* an adlayer of atomic H on Mo(321), 1.11 nm² cell: rev-vdW-DF2 surface work function at 8.1 adsorbates/nm² 5.14 eV, mean Bader charge per adsorbate at 8.1 per nm² -0.44 e, surface work function at 10.8 adsorbates/nm² 5.10 eV, mean Bader charge per adsorbate at 10.8 per nm² -0.44 e, surface work function at 13.5 adsorbates/nm² 4.94 eV, mean Bader charge per adsorbate at 13.5 per nm² -0.43 e
* one antimony atom on an unsupported 1T-phase TiS2 monolayer with one sulfur vacancy on the upper side, adsorbed state reached from the upper face, periodic substrate layer of 47 atoms: r²SCAN+rVV10 WF, atom side 5.40 eV
* Cu in Fm-3m, free-standing 1.79 nm thick (100) film, 10 atomic layers: r2SCAN (remark: this method missed its lab check on elements' work functions) work function 4.53 eV
* an adlayer of atomic C on Mo/Si-terminated tetragonal MoSi2(110), 1.25 nm² cell: rev-vdW-DF2 surface work function at 0.8 adsorbates/nm² 4.65 eV, mean Bader charge per adsorbate at 0.8 per nm² -2.11 e, surface work function at 2.4 adsorbates/nm² 4.97 eV, mean Bader charge per adsorbate at 2.4 per nm² -2.09 e, surface work function at 4.0 adsorbates/nm² 5.28 eV, mean Bader charge per adsorbate at 4.0 per nm² -2.05 e
* pseudomorphic Ir on Au(110), 2 monolayers: r²SCAN+rVV10 (remark: two layers have merged into one denser, buckled layer) work function 5.70 eV, shortest interfacial bond length to substrate Au 2.85 Å, net atomic charge from Bader analysis, per first-layer atom -0.02 e, layer-resolved Hirshfeld spin moment per atom of the top layer, absolute value 0.00 μB, surface d-band center vs. E_F, top layer -1.92 eV
* Al-terminated θ-CuAl2(001) with an adlayer of N atoms, in-plane cell area 1.46 nm²: rev-vdW-DF2 (remark: the surface itself rearranges; lies above a mixture of thinner and denser layers in rev-vdW-DF2) surface work function at 11.6 adsorbates/nm² 3.99 eV, mean Bader charge per adsorbate at 11.6 per nm² -2.26 e, surface work function at 12.3 adsorbates/nm² 4.00 eV, mean Bader charge per adsorbate at 12.3 per nm² -2.26 e, surface work function at 13.0 adsorbates/nm² 4.25 eV, mean Bader charge per adsorbate at 13.0 per nm² -2.27 e
* NiAl (nickel monoaluminide) in Pm-3m, #221, free-standing 1.82 nm thick (110) film, 9 atomic layers thick, top surface covered by an ordered fluorine overlayer at 8.6 atoms nm⁻²: RPBE on rescaled r²SCAN geometries (remark: this method missed its lab check on elements' work functions) average work function of the top and bottom surfaces 4.88 eV
* TaN (tantalum nitride) in P-6m2, #187, free-standing 0.92 nm diameter [2-1-10] nanowire, 18 atoms per unit cell, composition Ta9N9: PBEsol on rescaled r²SCAN geometries (remark: this method missed its lab check on elements' work functions) work function 4.50 eV
* pseudomorphic Ir film on Rh(111), overlayer coverage Θ = 1 monolayer: r²SCAN+rVV10 (remark: the slab's magnetism may be an artefact) work function 5.62 eV, shortest interfacial bond length to substrate Rh 2.66 Å, net atomic charge from Bader analysis, per first-layer atom -0.09 e, layer-resolved Hirshfeld spin moment per atom of the top layer, absolute value 0.00 μB, surface d-band center vs. E_F, top layer -2.33 eV
* SiF adlayer on Si-terminated Mo3Si(110), in-plane cell area 1.35 nm²: rev-vdW-DF2 (remark: at best metastable in rev-vdW-DF2) surface work function at 12.6 adsorbates/nm² 6.45 eV, mean Bader charge per adsorbate at 12.6 per nm² -0.02 e, surface work function at 13.3 adsorbates/nm² 6.53 eV, mean Bader charge per adsorbate at 13.3 per nm² -0.02 e
* amidinate adlayer of MeC(NMe)2 on Al3Sc(111) terminated by both Al and Sc, 2.03 nm² cell, Me-amd: N,N'-dimethylacetamidinate: rev-vdW-DF2 surface work function at 3.4 adsorbates/nm² 2.31 eV, mean Bader charge per adsorbate at 3.4 per nm² -1.13 e, surface work function at 3.9 adsorbates/nm² 2.09 eV, mean Bader charge per adsorbate at 3.9 per nm² -0.94 e
* single Mn atom on freestanding 1H-TaS2 monolayer with an S divacancy formed by removing the top and bottom S atoms of one column, adsorbed state, 46-atom supercell of the sheet: rev-vdW-DF2 WF, atom side 5.63 eV
* pseudomorphic Ti on a MoS2 monolayer, θ = 3 ML: r²SCAN+rVV10 work function 3.96 eV, shortest interfacial bond length to substrate S 2.38 Å, net atomic charge from Bader analysis, per first-layer atom 0.74 e, layer-resolved Hirshfeld spin moment per atom of the top layer, absolute value 1.14 μB, surface d-band center vs. E_F, top layer 1.04 eV
* clean (110) surface of tungsten, inhibitor layer of phenylphosphonic acid (bound by PhPO3H2 → PC6H6O3* + ½ H2), surface cell area 1.48 nm², 0.7 molecules nm⁻²: r²SCAN+rVV10 work function 4.16 eV
* TiC (100), bare, full inhibitor layer of butanethiol (bound by BuSH → C4H9S* + H*), surface cell area 1.21 nm², 2.5 molecules nm⁻²: r²SCAN+rVV10 work function 2.66 eV
* Cp adlayer on Si-terminated NiSi2(111), in-plane cell area 1.54 nm²: rev-vdW-DF2 (remark: a forced packing, past saturation) surface work function at 5.9 adsorbates/nm² 3.83 eV, mean Bader charge per adsorbate at 5.9 per nm² -0.62 e
* Ir in Fm-3m, free-standing 0.41 nm thick (110) film, 3 atomic layers: RPBE on rescaled r²SCAN geometries (remark: this method missed its lab check on elements' work functions) work function 4.65 eV
* RuAl (ruthenium aluminide) in Pm-3m, #221, free-standing 2.95 nm thick (110) film, 14 atomic layers thick, top surface covered by an ordered hydrogen overlayer at 7.9 atoms nm⁻²: r2SCAN (remark: this method missed its lab check on elements' work functions) average work function of the top and bottom surfaces 4.86 eV
* Ru (ruthenium) in P63/mmc, #194, free-standing 1.88 nm thick (10-10) film, 16 atomic layers thick, outermost Ru layer on each side 0.78 Å from the subsurface layer before relaxation: PBEsol on rescaled r²SCAN geometries (remark: this method missed its lab check on elements' work functions) work function 4.90 eV
* Al (aluminum) in Fm-3m, #225, free-standing 0.92 nm thick (111) film, 4 monolayers: r2SCAN (remark: this method missed its lab check on elements' work functions) work function 4.10 eV
* MoP (molybdenum phosphide) in P-6m2, #187, free-standing 0.8 nm thick (0001) film, thickness 5 atomic layers, two Mo-terminated surfaces, plus an ordered top-side H adlayer, areal density 5.5 at./nm²: RPBE on rescaled r²SCAN geometries (remark: this method missed its lab check on elements' work functions) average work function of the top and bottom surfaces 3.94 eV
* surface-bound Al(CH3) on the (111) facet of rhodium, in-plane cell area 1.01 nm²: rev-vdW-DF2 surface work function at 9.9 adsorbates/nm² 4.51 eV, mean Bader charge per adsorbate at 9.9 per nm² 1.24 e, surface work function at 11.9 adsorbates/nm² 3.74 eV, mean Bader charge per adsorbate at 11.9 per nm² 1.22 e
* atomic Cl adlayer on the Si-terminated ZrSi2(021) surface (c < a < b), in-plane cell area 0.92 nm²: rev-vdW-DF2 (remark: the surface itself rearranges) surface work function at 8.7 adsorbates/nm² 5.08 eV, mean Bader charge per adsorbate at 8.7 per nm² -0.70 e
* NH2 adlayer on Si-terminated TaSi2(10-12), in-plane cell area 1.53 nm²: rev-vdW-DF2 (remark: the surface itself rearranges; lies above a mixture of thinner and denser layers in rev-vdW-DF2) surface work function at 13.8 adsorbates/nm² 2.22 eV, mean Bader charge per adsorbate at 13.8 per nm² -0.77 e
* (100) facet of HfN, Hf/N-terminated, with adsorbed NO, in-plane cell area 1.03 nm²: rev-vdW-DF2 surface work function at 1.0 adsorbates/nm² 3.55 eV, mean Bader charge per adsorbate at 1.0 per nm² -1.34 e, surface work function at 1.9 adsorbates/nm² 4.30 eV, mean Bader charge per adsorbate at 1.9 per nm² -1.30 e, surface work function at 2.9 adsorbates/nm² 5.08 eV, mean Bader charge per adsorbate at 2.9 per nm² -1.26 e
* an adlayer of NH3 on Co/Si-terminated CoSi2(110), 1.21 nm² cell: rev-vdW-DF2 (remark: at best metastable in rev-vdW-DF2; a forced packing, past saturation; the program warned about an electronic state) surface work function at 7.4 adsorbates/nm² 2.40 eV, mean Bader charge per adsorbate at 7.4 per nm² -0.13 e
* Si-terminated RhSi(011) surface (MnP type, axes b < a < c) with adsorbed O atoms, in-plane cell area 1.58 nm²: rev-vdW-DF2 (remark: the surface itself rearranges; lies above a mixture of thinner and denser layers in rev-vdW-DF2; may be far too high, as forms that rebuild the surface were set aside) surface work function at 13.3 adsorbates/nm² 6.62 eV, mean Bader charge per adsorbate at 13.3 per nm² -1.42 e
* VSi2 (vanadium disilicide) in P6222, #180, free-standing 0.63 nm thick (0001) film, 3 monolayers: r2SCAN (remark: this method missed its lab check on elements' work functions; magnetic here, unlike the bulk, perhaps spuriously) work function 4.03 eV
* TiN (100), bare, full inhibitor layer of hexanethiol (bound by HexSH → C6H13S* + ½ H2), surface cell area 1.78 nm², 5.6 molecules nm⁻²: r²SCAN+rVV10 work function 3.75 eV
* one Li atom on free-standing graphene with a divacancy whose 4 rim atoms are replaced by O, where it lands, in a periodic sheet of 70 atoms: r²SCAN+rVV10 WF, atom side 3.59 eV
* an adlayer of atomic N on Si-terminated Mo5Si3(110), 1.01 nm² cell: rev-vdW-DF2 (remark: the surface itself rearranges; lies above a mixture of thinner and denser layers in rev-vdW-DF2) surface work function at 9.9 adsorbates/nm² 5.08 eV, mean Bader charge per adsorbate at 9.9 per nm² -1.99 e, surface work function at 11.9 adsorbates/nm² 5.25 eV, mean Bader charge per adsorbate at 11.9 per nm² -2.02 e, surface work function at 13.9 adsorbates/nm² 5.36 eV, mean Bader charge per adsorbate at 13.9 per nm² -1.97 e
* Cp adlayer on Al-terminated Al3Ta(110), in-plane cell area 1.86 nm²: rev-vdW-DF2 surface work function at 2.2 adsorbates/nm² 4.21 eV, mean Bader charge per adsorbate at 2.2 per nm² -0.77 e, surface work function at 2.7 adsorbates/nm² 4.22 eV, mean Bader charge per adsorbate at 2.7 per nm² -0.75 e, surface work function at 3.2 adsorbates/nm² 4.25 eV, mean Bader charge per adsorbate at 3.2 per nm² -0.75 e